* Hg₂SiO₄ (Fddd): r²SCAN net magnetic moment 0.00 μB/atom
* AuTaTiN (P3̄m1): r2SCAN, quasi-harmonic to first order thermal expansion along c at 300 K by r2SCAN 8.9 10⁻⁶/K
* Li₂₃N₈H (Pmn2₁): HSE net magnetic moment 0.00 μB/atom
* Cu₁₂Bi₁₁GdSr₁₂S₃₆ (Pm): r²SCAN density 5.50 g/cm³, energy above competing phases 12 meV/atom, cohesive energy 3.96 eV/atom
* AlHoTeO₆ (P312): r2SCAN+rVV10, averaged at 300 K mean hole mass 4.16 mₑ
* Y₇Sb₃Se₆ (P3̄1m): r2SCAN+rVV10 shear modulus 33 GPa, Young's modulus 80 GPa
* In₂CdGeN₄ (Pmn2₁): the study of doping limits (r2SCAN+rVV10, against HSE06's band edges) p-type doping limit above the valence-band top 2.25 eV, n-type doping limit below the conduction-band bottom -1.70 eV
* CsNi3FeO8 (R-3m): r2SCAN+U volume 15.6 Å³/atom